crystal	symmetry	theory	result
LaPt2AlSi	P4/nmm, #129	r2SCAN	electronic DOS at the Fermi energy 0.60 per eV per atom
RbSbS2	P-1	r2SCAN+rVV10 shifted to the HSE06 gap	long-wavelength index of refraction 2.40; high-frequency dielectric constant 5.74; optical constant n at 589 nm 2.61; birefringence Δn at long wavelengths 0.421; birefringence value (Δn) at λ = 589 nm 0.595; direct-transition absorption onset at α = 1 × 10⁴ cm⁻¹ 2.78 eV
TlLaP2S6	P21/c	r2SCAN+rVV10	main component Vzz of the EFG tensor at Tl 5.05 ×10²¹ V/m²; EFG asymmetry parameter η at the Tl site 0.46; main component Vzz of the EFG tensor at La 3.62 ×10²¹ V/m²; EFG asymmetry parameter η at the La site 0.65; La quadrupolar coupling magnitude 18.0 MHz; La NQR frequency ν_NQR (highest line) 3.69 MHz
La2O2(CO3)	Ama2, #40	r2SCAN shifted to the HSE06 gap	long-wavelength index of refraction 1.86; high-frequency dielectric constant 3.46; optical constant n at 589 nm 1.89; birefringence Δn at long wavelengths 0.062; birefringence value (Δn) at λ = 589 nm 0.064; Abbe value 45